Calculated properties

[r2SCAN] NiPt2Sn4 in C2/m: EFG tensor eigenvalue V_zz for Ni = -3.73 ×10²¹ V/m², (V_xx − V_yy)/V_zz at the Ni site = 0.31, magnitude of C_Q(Ni) = 14.6 MHz, frequency of the uppermost Ni NQR line = 7.42 MHz
[r2SCAN shifted to the HSE06 gap] Ta2RuPdSn2 in I-42d: calculated absorption threshold measured from the band-gap energy = 0.66 eV, E_onset (direct absorption, α = 10/μm) = 2.09 eV, linear absorption coefficient (direct transitions, 589 nm) = 12 per μm, theoretical maximum power conversion efficiency of a 0.5 μm thick solar cell from direct absorption = 15.4 %
[r2SCAN+U+rVV10] RbTlCuCl4 in P21/m: average Bader volume per Rb atom = 26.7 Å3, average Bader volume per Tl atom = 32.1 Å3, average Bader volume per Cu atom = 12.6 Å3, average Bader volume per Cl atom = 31.8 Å3
[r2SCAN] La2Ru5B4 in Fmmm: C44 = 59.8 GPa, C55 = 74.2 GPa, C66 = 60.7 GPa
[r2SCAN+rVV10] C10H9IO2S in P-1: EFG tensor eigenvalue V_zz for S = -20.3 ×10²¹ V/m², (V_xx − V_yy)/V_zz at the S site = 0.21, magnitude of C_Q(S) = 34.0 MHz, frequency of the uppermost S NQR line = 17.1 MHz, EFG tensor eigenvalue V_zz for I = 111 ×10²¹ V/m², (V_xx − V_yy)/V_zz at the I site = 0.05
[r2SCAN] Ca2LaInO in P4/mmm (remark: metallic, and in good metals electrons carry most of the heat): B/G ratio = 1.37, longitudinal speed of sound = 4.99 km/s, transverse sound velocity = 3.03 km/s, v_m = 3.35 km/s, Debye temperature (Θ_D) = 345 K, minimum lattice thermal conductivity = 0.73 W/mK
[r2SCAN] TmNiGe in Pnma: modulus of rigidity (G) = 68.2 GPa, E-modulus = 172 GPa, Poisson's ratio σ = 0.26, ρ_calc = 9.85 g/cm^3, modulus of hydrostatic compression = 121 GPa, elastic anisotropy index Aᵁ = 0.19
[r2SCAN+rVV10] CsHoSiS4 in P212121: electron effective mass = 1.50 m0
[HSE06] CuMnCrS4 in Imma: calculated single-spin-channel band gap = 1.42 eV
[r2SCAN] Au4InSnBi2 in Imma: real part of the relative permittivity at 633 nm = -28, imaginary relative permittivity (2nk) at 633 nm = 21
[r2SCAN+U] CoP3O9 in P-1: heat of formation = -2.11 eV per atom
[r2SCAN] Ta8Nb in I4/mmm (remark: metallic, and in good metals electrons carry most of the heat): B/G ratio = 3.20, longitudinal speed of sound = 4.24 km/s, transverse sound velocity = 1.99 km/s, v_m = 2.24 km/s, Debye temperature (Θ_D) = 255 K, minimum lattice thermal conductivity = 0.67 W/mK
[HSE06] Bi2(SO4)3 in P21/c: calculated E_g = 5.63 eV
[r2SCAN+rVV10] Ba2GdAlSe5 in P-1: heat of formation = -2.03 eV per atom
[r2SCAN] EuIrGe2 in Cmcm: total DOS at the Fermi energy calculated with SOC = 0.83 per eV per atom
[r2SCAN+U] CrAsO4 in I41md: log-log slope of magnetic moment versus volume = 0.19, modulus of hydrostatic compression = 218 GPa
[r2SCAN+rVV10] BaNi4Bi12 in Im-3: total DOS at the Fermi energy calculated with SOC = 0.62 per eV per atom
[r2SCAN] Y3AuAl3Sn2 in P-62m: heat of formation = -0.70 eV per atom
[r2SCAN] Mg3Pt3Zn2 in Immm (remark: metallic, and in good metals electrons carry most of the heat): B/G ratio = 2.25, longitudinal speed of sound = 4.33 km/s, transverse sound velocity = 2.29 km/s, v_m = 2.56 km/s, Debye temperature (Θ_D) = 307 K, minimum lattice thermal conductivity = 0.81 W/mK
[HSE06] YbCd(OH)2Br2 in P3m1: calculated E_g = 0.36 eV
[r2SCAN] Nb3Cr8Al in P3m1: Nb 4d projected DOS at the Fermi level (states/eV per Nb atom) = 0.34, Cr 3d projected DOS at the Fermi level (states/eV per Cr atom) = 0.63, Al 3p projected DOS at the Fermi level (states/eV per Al atom) = 0.070
[r2SCAN] ThNbN3 in Cmcm: magnitude of C_Q(Nb) = 102 MHz, frequency of the uppermost Nb NQR line = 16.9 MHz
[r2SCAN shifted to the HSE06 gap] K3Y2BiO6 in C2/m: long-wavelength refractive index = 1.97, electronic dielectric constant = 3.89, index of refraction at 589 nm = 2.03, static electronic birefringence = 0.111, 589 nm birefringence = 0.118, Abbe number V_d = 24
[r2SCAN] FeCuAl2 in P4/mmm: reflection dip wavelength λ_dip = 490 nm, R at the reflectance dip = 45 %